Relaxed structures from a DFT study of interstitial Na near the interface of amorphous Al2O3 on amorphous InGaZnO4

They can include metastable forms and reference structures, such as a clean host or a free molecule. Learned potentials proposed many of the starting structures, and made any amorphous part.

A periodic cell (Al52Ga20In20NaO158Zn20, net moment 1 μB), relaxed in r2SCAN:
271
Lattice="11 0 0 0 11 0 0 0 25.6374" pbc="T T T"
O 7.582 9.489 0.206
O 0.289 9.921 0.229
Ga 8.303 3.767 0.312
In 2.575 3.949 0.496
Zn 6.962 0.261 0.684
Zn 3.559 0.539 0.675
O 5.71 7.188 0.656
In 9.417 9.092 1.048
Ga 5.695 5.3 1.087
O 8.97 5.345 1.091
In 3.58 7.515 1.08
O 1.393 7.723 1.128
O 5.852 3.225 1.177
In 10.954 6.147 1.17
O 3.84 5.389 1.31
O 3.094 2.2 1.64
O 9.089 2.672 1.597
Zn 10.993 2.896 1.641
O 3.354 9.809 1.589
O 0.413 0.972 1.732
Zn 1.473 9.645 1.836
O 0.949 4.473 2.171
O 5.833 0.291 2.347
O 8.797 10.61 2.445
O 9.649 7.553 2.535
Ga 5.807 2.123 2.586
O 6.392 5.54 2.875
Zn 8.45 5.826 2.958
Ga 10.371 0.305 3.08
O 4.288 7.686 3.098
Ga 2.844 2.018 3.436
Zn 8.858 2.878 3.502
O 0.41 9.735 3.492
In 4.282 9.869 3.49
O 1.041 6.711 3.716
O 7.168 2.092 3.838
O 4.594 2.682 3.906
Zn 4.993 4.688 3.997
Ga 1.345 4.864 3.971
Ga 10.735 7.994 3.976
In 7.369 10.913 4.117
O 2.926 0.356 4.163
O 9.374 4.555 4.239
Zn 2.857 7.125 4.274
In 6.021 7.3 4.321
O 1.632 3.001 4.356
O 6.036 9.362 4.447
O 10.11 1.476 4.474
O 3.213 5.195 4.599
O 7.933 6.878 5.002
Zn 1.614 10.192 5.032
O 2.961 8.822 5.157
Ga 5.694 2.412 5.52
O 8.755 10.063 5.468
O 6.17 4.214 5.57
Zn 0.128 2.955 5.657
O 10.671 8.162 5.785
O 6.491 0.841 5.916
O 0.856 4.903 5.895
In 8.3 4.963 5.955
O 5.088 6.804 6.195
In 2.788 4.084 6.429
In 9.754 0.564 6.461
O 4.124 2.383 6.649
In 8.651 8.237 6.579
Zn 0.298 6.535 6.703
O 0.827 10.771 6.723
O 9.694 2.666 7.01
In 3.852 8.255 6.974
Zn 2.711 0.911 7.112
O 1.496 2.542 7.189
O 9.437 6.296 7.348
Zn 5.702 5.362 7.389
O 4.121 10.36 7.352
O 1.712 7.655 7.627
In 6.315 10.792 7.667
O 7.445 4.482 7.83
O 7.038 8.792 7.831
Ga 0.762 9.274 7.828
O 8.386 0.439 8.097
O 4.003 4.564 8.155
In 8.052 2.567 8.51
Ga 4.365 2.646 8.598
O 10.072 9.053 8.604
O 6.045 1.861 8.658
In 0.222 3.037 8.789
Zn 8.71 5.515 8.985
O 3.274 1.11 9.128
O 4.195 8.257 9.09
O 1.898 9.709 9.333
Ga 3.844 10.156 9.263
O 10.895 1.119 9.54
O 5.929 6.01 9.489
Zn 2.075 7.659 9.618
O 9.431 3.787 9.668
In 6.313 8.136 9.694
O 5.665 10.356 9.856
In 9.3 10.906 9.925
O 1.673 3.853 10.037
Zn 1.577 0.467 10.087
Ga 4.334 5.224 10.085
Ga 9.905 7.957 10.141
O 8.303 7.006 10.234
O 4.444 3.356 10.402
O 0.332 6.889 10.463
Zn 6.084 1.224 10.56
O 8.027 1.488 10.569
O 2.999 6.401 10.716
Ga 2.828 2.921 11.239
Zn 6.903 5.607 11.265
O 9.758 9.426 11.312
In 1.222 5.296 11.596
O 2.108 1.322 11.691
In 9.172 2.746 11.744
O 3.397 9.319 11.781
O 5.104 5.757 11.948
Ga 4.164 7.436 11.935
O 5.89 8.334 11.966
O 5.179 1.172 12.233
O 10.81 3.795 12.295
O 8.009 4.498 12.31
Zn 5.046 10.246 12.364
Na 9.5 6.128 12.462
O 2.71 4.129 12.608
O 10.107 1.013 12.784
Ga 0.925 1.2 13.071
Ga 9.842 9.152 13.166
O 8.472 7.893 13.347
Ga 2.32 9.114 13.306
O 0.552 8.338 13.431
Zn 4.248 4.806 13.462
O 3.213 7.339 13.487
O 0.468 5.69 13.635
Ga 5.909 2.007 13.655
O 7.772 2.18 13.71
Ga 6.766 8.365 13.712
O 1.597 10.741 13.927
O 5.846 3.817 13.994
Al 7.701 4.053 14.022
O 6.28 10.137 14.019
Al 0.073 4.016 14.094
O 0.959 2.496 14.319
Al 0.662 7.049 14.671
O 9.597 10.041 14.737
In 9.301 1.125 14.822
O 9.41 3.789 14.818
O 7.495 5.592 14.991
O 3.198 9.24 15.082
O 5.763 7.588 15.197
O 5.303 1.427 15.341
O 4.136 5.696 15.327
Al 3.677 7.51 15.299
Al 6.185 10.903 15.612
O 2.003 6.788 15.734
O 10.251 7.259 15.686
Al 2.027 10.431 15.661
O 3.085 3.411 15.808
Al 5.848 5.705 15.786
O 0.678 4.284 16.009
Al 8.66 6.523 16.035
Al 1.42 2.528 16.064
Al 2.47 5.063 16.079
O 7.791 0.358 16.201
Al 9.883 8.998 16.176
O 2.268 1.012 16.304
Al 4.614 2.759 16.384
O 8.207 8.265 16.371
O 0.576 9.629 16.375
O 10.549 1.904 16.489
Al 9.807 3.591 16.664
O 5.767 4.104 16.729
O 5.553 9.747 16.77
Al 6.531 8.219 16.91
O 8.081 2.824 17.243
O 8.935 5.16 17.171
O 6.667 6.384 17.344
O 3.981 7.664 17.288
Al 7.283 4.347 17.606
O 2.785 10.186 17.694
Al 7.881 1.163 17.766
O 2.521 5.219 17.848
Al 4.233 9.308 17.846
O 4.318 1.962 17.918
O 1.553 2.606 18.043
Al 2.66 1.081 18.136
Al 1.052 9.597 18.081
Al 2.754 6.882 18.332
O 10.329 3.534 18.487
O 10.188 9.109 18.473
O 6.484 0.534 18.646
Al 10.89 1.801 18.606
O 1.399 7.963 18.581
O 9.325 0.815 18.725
Al 1.164 4.316 18.654
O 6.734 8.501 18.7
O 0.888 0.221 18.809
O 0.128 5.762 18.878
Al 7.21 6.794 19.136
Al 9.464 5.064 19.204
O 7.479 4.758 19.319
O 8.952 6.855 19.312
Al 10.707 7.451 19.254
Al 5.131 1.529 19.467
O 4.561 9.354 19.635
Al 9.486 10.303 19.622
Al 6.388 9.972 19.789
O 3.35 0.913 19.88
O 3.474 6.74 19.944
O 1.883 4.253 20.348
O 5.96 6.397 20.344
O 0.45 1.933 20.423
O 6.006 2.814 20.448
O 8.007 10.169 20.493
Al 0.982 0.218 20.699
Al 4.854 7.771 20.744
Al 6.164 4.634 20.788
O 2.079 9.777 20.834
O 5.575 0.364 20.876
O 9.776 4.726 20.932
Al 3.769 10.493 20.94
O 0.111 7.499 20.985
Al 2.958 5.483 21.063
O 10.459 10.367 21.05
Al 1.295 3.004 21.476
O 6.211 8.786 21.453
O 4.386 4.578 21.632
Al 6.607 1.668 21.82
Al 0.058 5.803 21.803
Al 1.671 8.19 21.763
O 3.618 8.25 22.005
O 1.825 6.295 22.148
Al 7.601 9.624 22.129
O 8.276 2.35 22.247
O 7.198 4.865 22.299
Al 8.885 4.208 22.388
O 1.003 0.49 22.513
O 2.695 2.468 22.495
O 0.431 3.984 22.632
O 3.873 10.943 22.753
Al 4.149 3.378 22.918
Al 10.615 10.253 22.854
O 6.99 0.106 22.998
O 9.072 9.087 22.978
O 5.617 2.408 23.124
O 9.787 5.956 23.078
Al 2.473 0.864 23.3
O 0.779 8.876 23.264
O 5.03 6.441 23.593
Al 4.149 7.911 23.634
Al 6.585 5.763 23.711
Al 5.355 10.833 23.742
Al 9.281 7.474 23.761
Al 8.717 1.738 23.872
O 10.01 0.541 24.173
O 9.319 3.557 24.203
O 7.583 7.173 24.19
O 5.363 9.126 24.246
Al 0.106 3.945 24.332
O 4.064 3.481 24.684
O 2.832 8.048 24.762
O 2.155 0.542 24.959
Al 5.72 2.65 25.023
Al 1.05 8.402 25.006
O 6.696 4.61 25.096
O 5.204 0.816 25.226
O 7.51 1.959 25.175
O 0.999 5.162 25.21
O 10.275 7.673 25.22
Al 6.562 8.228 25.204
O 0.592 2.584 25.339
Al 0.451 0.751 25.5

A periodic cell (Al52Ga20In20NaO158Zn20, charge +1), relaxed in r2SCAN:
271
Lattice="11 0 0 0 11 0 0 0 25.6374" pbc="T T T"
O 7.583 9.484 0.231
O 0.288 9.919 0.249
Ga 8.313 3.756 0.317
In 2.587 3.948 0.501
Zn 6.946 0.255 0.674
Zn 3.557 0.537 0.672
O 5.721 7.192 0.682
Ga 5.705 5.302 1.093
O 8.98 5.333 1.106
In 3.589 7.51 1.087
O 1.4 7.718 1.146
In 9.419 9.088 1.057
O 5.861 3.225 1.192
In 10.96 6.143 1.166
O 3.85 5.384 1.336
O 3.102 2.196 1.65
O 9.097 2.665 1.614
Zn 0.002 2.896 1.641
O 3.361 9.813 1.606
O 0.426 0.973 1.747
Zn 1.481 9.643 1.841
O 0.948 4.475 2.192
O 5.849 0.285 2.368
O 8.814 10.593 2.482
Ga 5.82 2.118 2.594
O 9.655 7.546 2.551
O 6.402 5.547 2.893
Zn 8.46 5.817 2.96
Ga 10.386 0.305 3.091
O 4.301 7.689 3.111
Ga 2.856 2.014 3.442
Zn 8.865 2.875 3.51
O 0.424 9.733 3.506
In 4.298 9.872 3.495
O 1.051 6.709 3.749
O 7.175 2.09 3.858
O 4.606 2.679 3.916
Zn 4.998 4.683 3.993
Ga 1.36 4.863 3.981
Ga 10.745 7.995 3.982
In 7.381 10.908 4.13
O 2.946 0.358 4.186
O 9.366 4.55 4.261
Zn 2.868 7.126 4.277
In 6.03 7.303 4.327
O 1.656 3 4.375
O 10.124 1.469 4.495
O 6.042 9.365 4.473
O 3.226 5.194 4.614
O 7.933 6.889 5.027
Zn 1.629 10.191 5.034
O 2.97 8.82 5.168
Ga 5.712 2.41 5.523
O 8.757 10.065 5.5
O 6.173 4.216 5.579
Zn 0.139 2.946 5.663
O 10.672 8.16 5.793
O 6.521 0.849 5.939
O 0.866 4.891 5.911
In 8.292 4.973 5.963
O 5.099 6.806 6.204
In 2.8 4.064 6.425
In 9.765 0.559 6.482
In 8.664 8.237 6.601
O 4.143 2.374 6.657
Zn 0.305 6.531 6.694
O 0.832 10.762 6.722
O 9.713 2.65 7.026
In 3.864 8.255 6.977
Zn 2.732 0.904 7.12
O 1.511 2.528 7.196
Zn 5.704 5.357 7.398
O 9.445 6.29 7.352
O 4.134 10.357 7.354
O 1.719 7.654 7.621
In 6.332 10.786 7.676
O 7.456 4.475 7.834
O 7.05 8.783 7.843
Ga 0.77 9.269 7.826
O 8.402 0.43 8.119
O 4.005 4.559 8.15
In 8.064 2.562 8.521
Ga 4.379 2.643 8.605
O 10.08 9.046 8.596
O 6.062 1.863 8.671
In 0.236 3.025 8.797
Zn 8.722 5.507 8.993
O 3.296 1.096 9.133
O 4.206 8.254 9.087
O 1.909 9.7 9.326
Ga 3.861 10.15 9.267
O 10.928 1.087 9.489
O 5.93 6.005 9.486
Zn 2.073 7.655 9.613
O 9.445 3.78 9.665
In 6.315 8.128 9.703
O 5.694 10.349 9.833
In 9.326 10.923 9.949
O 1.675 3.859 10.034
Zn 1.6 0.454 10.095
Ga 4.332 5.224 10.091
Ga 9.906 7.957 10.138
O 8.303 7.01 10.22
O 4.441 3.357 10.4
O 0.328 6.884 10.444
Zn 6.099 1.208 10.566
O 8.042 1.492 10.573
O 2.997 6.405 10.711
Ga 2.827 2.927 11.243
Zn 6.895 5.606 11.275
O 9.752 9.426 11.302
In 1.218 5.302 11.601
O 2.105 1.329 11.687
In 9.167 2.747 11.775
O 3.403 9.331 11.772
O 5.096 5.756 11.941
Ga 4.165 7.441 11.933
O 5.894 8.332 11.953
O 5.189 1.171 12.228
O 10.811 3.798 12.296
O 8.012 4.508 12.306
Zn 5.029 10.251 12.406
Na 9.498 6.136 12.486
O 2.713 4.14 12.602
O 10.112 0.999 12.768
Ga 0.928 1.2 13.075
Ga 9.846 9.165 13.17
O 8.471 7.913 13.325
Ga 2.322 9.118 13.305
O 0.551 8.342 13.417
Zn 4.246 4.809 13.474
O 3.214 7.348 13.479
O 0.469 5.699 13.629
Ga 5.917 2.012 13.652
O 7.784 2.186 13.694
Ga 6.769 8.37 13.717
O 1.605 10.744 13.924
O 5.853 3.822 13.979
Al 7.703 4.065 14.025
O 6.276 10.141 14.018
Al 0.077 4.025 14.101
O 0.959 2.5 14.314
Al 0.661 7.058 14.669
O 9.603 10.047 14.743
In 9.305 1.128 14.828
O 9.409 3.796 14.815
O 7.497 5.607 14.985
O 3.21 9.248 15.071
O 5.765 7.598 15.192
O 5.306 1.435 15.334
O 4.142 5.705 15.322
Al 3.682 7.518 15.301
Al 6.184 10.91 15.617
O 2.006 6.795 15.725
O 10.249 7.265 15.681
Al 2.04 10.435 15.664
O 3.088 3.42 15.801
Al 5.853 5.718 15.79
O 0.681 4.291 15.999
Al 8.659 6.531 16.045
Al 1.423 2.534 16.062
Al 2.47 5.071 16.078
O 7.789 0.366 16.198
Al 9.889 9.004 16.19
O 2.275 1.021 16.3
Al 4.616 2.767 16.382
O 8.208 8.275 16.368
O 0.588 9.629 16.368
O 10.551 1.91 16.481
Al 9.806 3.595 16.667
O 5.774 4.112 16.721
O 5.555 9.752 16.773
Al 6.537 8.23 16.917
O 8.084 2.827 17.244
O 8.935 5.162 17.17
O 6.674 6.395 17.343
O 3.982 7.67 17.288
Al 7.285 4.349 17.611
O 2.792 10.192 17.686
Al 7.885 1.166 17.769
O 2.522 5.225 17.847
O 4.325 1.971 17.916
Al 4.238 9.312 17.853
O 1.556 2.611 18.04
Al 2.666 1.089 18.134
Al 1.06 9.602 18.076
Al 2.758 6.887 18.338
O 10.333 3.537 18.488
O 10.189 9.112 18.457
Al 10.896 1.805 18.614
O 1.404 7.969 18.585
O 6.488 0.539 18.65
O 9.331 0.816 18.723
Al 1.17 4.319 18.661
O 6.737 8.506 18.705
O 0.895 0.222 18.81
O 0.133 5.765 18.883
Al 7.215 6.799 19.142
Al 9.468 5.068 19.208
O 7.48 4.766 19.321
O 8.957 6.861 19.311
Al 10.713 7.455 19.255
Al 5.136 1.537 19.469
O 4.564 9.359 19.641
Al 9.49 10.303 19.619
Al 6.392 9.979 19.795
O 3.358 0.921 19.878
O 3.479 6.742 19.949
O 0.457 1.933 20.426
O 1.891 4.253 20.353
O 5.967 6.404 20.355
O 6.009 2.822 20.456
O 8.013 10.172 20.497
Al 0.986 0.217 20.701
Al 4.856 7.776 20.75
Al 6.169 4.641 20.796
O 2.09 9.782 20.845
O 5.581 0.372 20.883
O 9.778 4.732 20.936
Al 3.777 10.506 20.942
O 0.116 7.504 20.989
O 10.466 10.361 21.048
Al 2.962 5.486 21.07
Al 1.3 3.005 21.48
O 6.212 8.795 21.464
O 4.391 4.587 21.648
Al 6.611 1.676 21.824
Al 0.059 5.808 21.805
Al 1.678 8.191 21.768
O 3.621 8.238 22.016
Al 7.607 9.628 22.133
O 1.824 6.293 22.154
O 8.282 2.353 22.256
O 7.205 4.866 22.31
Al 8.894 4.207 22.394
O 1.001 0.491 22.517
O 2.698 2.469 22.506
O 0.426 3.976 22.637
O 3.878 10.944 22.759
Al 4.153 3.379 22.925
Al 10.62 10.25 22.853
O 7.001 0.111 23.009
O 9.076 9.088 22.986
O 5.622 2.409 23.135
O 9.797 5.955 23.089
Al 2.473 0.86 23.303
O 0.783 8.875 23.274
O 5.04 6.445 23.633
Al 4.154 7.912 23.645
Al 6.595 5.763 23.722
Al 5.361 10.835 23.743
Al 9.288 7.474 23.767
Al 8.717 1.73 23.877
O 10.014 0.538 24.186
O 9.324 3.552 24.219
O 7.594 7.171 24.207
Al 0.113 3.939 24.336
O 5.368 9.13 24.261
O 4.072 3.482 24.696
O 2.838 8.052 24.779
O 2.154 0.533 24.964
Al 5.727 2.652 25.031
Al 1.055 8.404 25.014
O 6.705 4.61 25.113
O 5.209 0.814 25.236
O 7.515 1.958 25.188
O 1.009 5.153 25.221
O 10.281 7.671 25.233
Al 6.565 8.224 25.212
O 0.6 2.582 25.352
Al 0.451 0.748 25.505

A periodic cell (Al52Ga20In20NaO158Zn20, charge +1), relaxed in HSE06:
271
Lattice="11 0 0 0 11 0 0 0 25.6374" pbc="T T T"
O 7.572 9.466 0.219
O 0.258 9.907 0.228
Ga 8.308 3.752 0.297
In 2.59 3.951 0.489
Zn 6.907 0.229 0.646
Zn 3.536 0.546 0.652
O 5.699 7.199 0.651
In 9.402 9.07 1.04
Ga 5.688 5.312 1.071
O 8.987 5.326 1.073
In 10.958 6.13 1.133
In 3.578 7.518 1.06
O 1.39 7.709 1.115
O 5.841 3.222 1.179
O 3.837 5.397 1.298
O 3.067 2.204 1.64
O 9.085 2.683 1.611
Zn 10.997 2.887 1.61
O 3.343 9.817 1.591
O 0.395 0.955 1.72
Zn 1.462 9.644 1.809
O 0.931 4.476 2.184
O 5.833 0.289 2.341
O 9.658 7.533 2.518
O 8.81 10.555 2.49
Ga 5.821 2.112 2.578
O 6.379 5.564 2.87
Zn 8.445 5.8 2.917
Ga 10.374 0.29 3.075
O 4.287 7.697 3.083
Ga 2.852 2.012 3.436
Zn 8.858 2.856 3.513
O 0.422 9.724 3.486
In 4.279 9.876 3.466
O 1.059 6.704 3.738
O 7.165 2.065 3.845
O 4.605 2.666 3.9
Ga 10.748 7.982 3.942
Zn 4.999 4.67 3.985
Ga 1.368 4.859 3.969
In 7.368 10.903 4.119
O 2.933 0.351 4.164
O 9.308 4.553 4.252
Zn 2.872 7.12 4.261
In 6.004 7.319 4.305
O 1.652 3.001 4.365
O 6.024 9.373 4.418
O 10.124 1.453 4.482
O 3.227 5.184 4.61
O 7.888 6.907 5.02
Zn 1.618 10.172 5.024
O 2.971 8.814 5.155
Ga 5.702 2.405 5.513
O 8.72 10.081 5.513
O 6.164 4.208 5.564
Zn 0.154 2.948 5.675
O 10.631 8.151 5.742
O 6.511 0.849 5.935
O 0.877 4.902 5.901
In 8.255 5.007 5.938
O 5.088 6.824 6.185
In 2.801 4.077 6.428
In 9.76 0.552 6.468
In 8.646 8.236 6.561
O 4.146 2.39 6.654
Zn 0.293 6.553 6.669
O 0.82 10.754 6.715
O 9.741 2.612 7.033
In 3.857 8.268 6.957
Zn 2.748 0.926 7.116
O 1.524 2.55 7.206
O 9.426 6.309 7.321
O 4.152 10.363 7.323
Zn 5.692 5.364 7.389
O 1.703 7.685 7.616
In 6.362 10.792 7.667
O 7.462 4.473 7.803
O 7.071 8.796 7.84
Ga 0.781 9.303 7.867
O 8.418 0.442 8.124
O 4.007 4.561 8.141
In 8.08 2.57 8.511
Ga 4.396 2.655 8.605
O 10.105 9.07 8.64
O 6.082 1.883 8.678
In 0.24 3.005 8.805
Zn 8.73 5.511 8.963
O 3.318 1.101 9.119
O 4.213 8.268 9.052
Ga 3.884 10.165 9.217
O 1.946 9.718 9.333
O 10.963 1.081 9.52
O 5.931 6.02 9.479
O 9.45 3.778 9.64
Zn 2.085 7.658 9.606
In 6.305 8.132 9.677
O 5.705 10.348 9.801
In 9.354 10.928 9.941
O 1.644 3.869 10.046
Zn 1.642 0.463 10.123
Ga 4.349 5.239 10.107
O 8.309 7.006 10.211
Ga 9.905 7.964 10.166
O 4.419 3.375 10.391
O 0.339 6.906 10.466
Zn 6.142 1.188 10.563
O 8.084 1.492 10.577
O 3.013 6.421 10.71
Ga 2.81 2.958 11.241
Zn 6.916 5.657 11.296
O 9.734 9.437 11.319
In 1.209 5.318 11.607
O 2.118 1.356 11.712
In 9.17 2.756 11.793
O 3.398 9.324 11.82
O 5.106 5.767 11.94
O 5.89 8.332 11.947
Ga 4.163 7.448 11.951
O 5.239 1.166 12.23
O 10.793 3.831 12.305
O 8.002 4.502 12.316
Zn 5.011 10.26 12.432
O 2.714 4.176 12.588
Na 9.495 6.109 12.562
O 10.128 1.041 12.809
Ga 0.946 1.209 13.103
Ga 9.835 9.145 13.179
O 8.453 7.908 13.324
Ga 2.313 9.105 13.337
O 0.542 8.338 13.445
Zn 4.252 4.819 13.473
O 3.219 7.338 13.5
O 0.486 5.7 13.645
Ga 5.926 2.014 13.665
O 7.789 2.192 13.718
Ga 6.756 8.37 13.719
O 1.602 10.741 13.943
O 5.851 3.821 13.99
Al 7.703 4.064 14.035
O 6.261 10.132 14.037
Al 0.079 4.031 14.109
O 0.99 2.529 14.316
Al 0.656 7.051 14.693
O 9.588 10.042 14.74
In 9.297 1.12 14.836
O 9.413 3.818 14.82
O 7.492 5.601 14.998
O 3.187 9.233 15.093
O 5.762 7.589 15.198
O 5.304 1.433 15.339
O 4.138 5.697 15.337
Al 3.674 7.506 15.315
Al 6.177 10.907 15.628
O 2.001 6.786 15.746
O 10.228 7.257 15.682
Al 2.026 10.427 15.684
O 3.087 3.417 15.82
Al 5.848 5.706 15.797
O 0.679 4.29 16.016
Al 1.418 2.537 16.07
Al 2.467 5.063 16.093
Al 8.638 6.526 16.068
O 7.782 0.368 16.201
Al 9.875 8.995 16.176
O 2.259 1.017 16.307
Al 4.613 2.762 16.392
O 8.199 8.274 16.379
O 0.566 9.622 16.376
O 10.541 1.912 16.462
Al 9.806 3.594 16.666
O 5.771 4.105 16.732
O 5.546 9.747 16.777
Al 6.523 8.221 16.918
O 8.083 2.824 17.247
O 8.932 5.155 17.182
O 6.679 6.388 17.339
O 3.978 7.663 17.293
Al 7.285 4.342 17.612
O 2.773 10.182 17.679
Al 7.881 1.165 17.77
Al 4.223 9.308 17.848
O 4.315 1.958 17.918
O 2.513 5.221 17.858
O 1.545 2.604 18.043
Al 2.654 1.082 18.135
Al 1.04 9.593 18.083
Al 2.746 6.883 18.337
O 10.33 3.533 18.485
O 10.185 9.105 18.474
O 6.484 0.538 18.649
Al 10.892 1.803 18.617
O 1.393 7.962 18.588
O 9.33 0.813 18.715
Al 1.157 4.316 18.657
O 6.713 8.49 18.705
O 0.885 0.217 18.81
O 0.123 5.76 18.889
Al 7.205 6.788 19.142
Al 9.459 5.065 19.203
O 7.466 4.763 19.321
O 8.946 6.853 19.306
Al 10.701 7.449 19.258
Al 5.126 1.526 19.467
O 4.551 9.359 19.633
Al 9.485 10.304 19.615
Al 6.38 9.972 19.789
O 3.35 0.908 19.871
O 3.475 6.737 19.942
O 1.882 4.25 20.349
O 0.454 1.927 20.422
O 5.959 6.398 20.355
O 5.991 2.818 20.451
O 8.004 10.165 20.48
Al 0.974 0.212 20.698
Al 4.85 7.774 20.737
Al 6.156 4.636 20.794
O 2.074 9.777 20.839
O 5.572 0.368 20.877
O 9.765 4.725 20.93
Al 3.761 10.493 20.933
O 0.101 7.497 20.988
O 10.451 10.365 21.046
Al 2.953 5.484 21.061
O 6.201 8.801 21.445
Al 1.294 3.003 21.471
O 4.377 4.581 21.648
Al 6.6 1.677 21.812
Al 0.05 5.799 21.792
Al 1.662 8.185 21.757
O 3.611 8.242 21.999
O 1.814 6.293 22.138
Al 7.597 9.63 22.116
O 8.264 2.356 22.243
O 7.189 4.861 22.307
Al 8.88 4.21 22.386
O 0.986 0.484 22.509
O 2.683 2.463 22.502
O 0.42 3.977 22.623
O 3.862 10.944 22.744
Al 10.605 10.245 22.844
Al 4.141 3.366 22.915
O 6.997 0.114 22.993
O 9.061 9.082 22.969
O 5.606 2.394 23.125
O 9.785 5.949 23.073
Al 2.456 0.853 23.291
O 0.767 8.87 23.261
O 5.04 6.467 23.616
Al 4.146 7.927 23.627
Al 6.582 5.763 23.713
Al 9.281 7.47 23.747
Al 5.352 10.848 23.713
Al 8.697 1.727 23.857
O 9.99 0.531 24.163
O 9.312 3.548 24.199
O 7.587 7.168 24.188
O 5.363 9.143 24.235
Al 0.102 3.92 24.317
O 4.064 3.477 24.682
O 2.83 8.06 24.762
O 2.131 0.522 24.948
Al 5.717 2.649 25.021
Al 1.04 8.401 24.997
O 6.692 4.617 25.109
O 5.195 0.812 25.215
O 7.503 1.961 25.172
O 1.006 5.117 25.213
O 10.271 7.663 25.212
Al 6.55 8.22 25.18
O 0.57 2.56 25.327
Al 0.425 0.736 25.481
